Calculated properties

DFT-r2SCAN predicts that Au incorporated on the Ni sublattice (Au_Ni) in NiAs-type nickel polonide (substitution level 1/16) has a density of states within about 0.4 eV of the Fermi level of 0.614 states/eV per atom. DFT-r2SCAN gives Br incorporated on the Te sublattice (Br_Te) in Mg3HgTe4 (space group P-43m, no. 215) (substitution level 1/16) a lattice constant a of 6.506 Å, a mean distance from the doped site to its 4 nearest neighbours of 2.952 Å and a change in volume per atom of 0.711 %. optB88-vdW predicts that Fe8NiGa3 (space group P-1, no. 2) (middle impurity pair) has a density of states within about 0.4 eV of the Fermi level of 0.767 states/eV per atom, a spin polarisation near the Fermi level of -36.34 %, a net spin moment of the cell of 36.82 μB and a largest spin moment on one atom of 2.460 μB. PET-OMat-S (machine-learned potential) gives the (11-20) face of HgGeS (space group P3m1, no. 156) (8.9 Å thin film) a surface energy of 0.2 J/m2. HSE12s predicts that a neutral Ge vacancy (site 11 of 14) in SnGe14C (space group P3m1) (48-atom cell) has a density of states within about 0.4 eV of the Fermi level of 0.138 states/eV per atom. DFT-r2SCAN gives Sn incorporated on the In sublattice (Sn_In) (next to 3 P and 1 Sb) in In3GaP2Sb2 (space group P3m1, no. 156) (dopant: Sn, 8.33%) (remark: doubtful: the moment doesn't fit the electron count, so bands are partly filled on this k-mesh) a net spin moment of the cell of 0.658 μB and a largest spin moment on one atom of 0.099 μB. vdW-DF3-opt2 predicts that a (110) film of Au2Al (about 8 Å thick) has a density of states within about 0.2 eV of the Fermi level of 0.345 states/eV per atom. DFT-PBEsol gives the (110) face of Ti3Fe2Pd (space group P4/mmm, no. 123) (10.1 Å thin film) a surface energy of 2.3 J/m2.